Crystal & Symmetry & Theory & Remark & Result \\
\hline
Nb$_3$VIr$_4$ & #10 & r²SCAN & - & C44 83.0 GPa; C55 123 GPa; C66 105 GPa; C15 -0.3 GPa; C25 28.4 GPa; C35 10.9 GPa \\
Na2V(SO4)F3 & P-1 & r²SCAN+U & - & C44 37.6 GPa; C55 24.9 GPa; C66 21.1 GPa; C14 3.0 GPa; C15 7.2 GPa; C16 -1.6 GPa \\
YCoTeO$_6$ & #163 & r²SCAN+U & - & C11 319 GPa; C12 133 GPa; C13 112 GPa; C33 218 GPa; C44 88.7 GPa; C15 24.2 GPa \\
NiIr$_3$ & #47 & r²SCAN & - & C11 633 GPa; C12 221 GPa; C13 161 GPa; C22 506 GPa; C23 239 GPa; C33 589 GPa \\
Hf$_3$ZrAg$_2$ & #99 & r²SCAN & - & C11 191 GPa; C12 62.1 GPa; C13 97.7 GPa; C33 152 GPa; C44 73.4 GPa; C66 45.6 GPa \\
YPSe$_2$S$_2$ & #2 & r²SCAN+rVV10 & - & C24 2.1 GPa; C25 0.3 GPa; C26 3.1 GPa; C34 -3.1 GPa; C35 1.4 GPa; C36 -1.6 GPa \\
YRuSi & #62 & r²SCAN & - & C44 71.3 GPa; C55 43.0 GPa; C66 84.9 GPa \\
AmI2 & P21/c & r²SCAN+rVV10 & - & C46 -1.1 GPa \\
KNH$_2$ & #11 & r²SCAN+rVV10 & - & C11 40.8 GPa; C12 14.6 GPa; C13 10.9 GPa; C22 38.9 GPa; C23 7.8 GPa; C33 43.8 GPa \\
Sc$_8$Ni$_2$Zn & #12 & r²SCAN & - & C44 38.6 GPa; C55 26.9 GPa; C66 19.7 GPa; C15 -3.5 GPa; C25 4.9 GPa; C35 -0.8 GPa \\
Ba$_2$PtSn & #11 & r²SCAN & elastically unstable & C11 61.3 GPa; C12 21.9 GPa; C13 28.7 GPa; C22 70.9 GPa; C23 16.9 GPa; C33 51.7 GPa \\
Y$_2$CoRuZn & #44 & r²SCAN & - & C44 23.6 GPa; C55 42.0 GPa; C66 27.9 GPa \\
YSnOS$_2$ & #129 & r²SCAN+rVV10 & - & C11 169 GPa; C12 55.8 GPa; C13 35.9 GPa; C33 60.4 GPa; C44 19.5 GPa; C66 58.7 GPa \\
Ca$_2$RhPdSn$_4$ & #38 & r²SCAN & - & C11 97.4 GPa; C12 77.8 GPa; C13 38.7 GPa; C22 131 GPa; C23 41.6 GPa; C33 98.1 GPa \\
Sb & Cmce & r²SCAN+rVV10 & - & C11 80.6 GPa; C12 12.7 GPa; C13 28.3 GPa; C22 52.9 GPa; C23 6.9 GPa; C33 28.2 GPa \\
NaSbP$_2$S$_6$ & #14 & r²SCAN & - & C44 13.4 GPa; C55 9.0 GPa; C66 13.2 GPa; C15 -0.7 GPa; C25 0.9 GPa; C35 -0.3 GPa \\